DFT results

amorphous-phase InGaZnO4, O atom (bonded to 2 In and 1 Ga at 1.95 to 2.13 Å), pristine structure from quench run 8
functional: r2SCAN
remark: such values missed their lab check; a learned potential made the glass
quadrupole coupling C_Q of ¹⁷O: 2.89 MHz
field-gradient asymmetry η: 0.50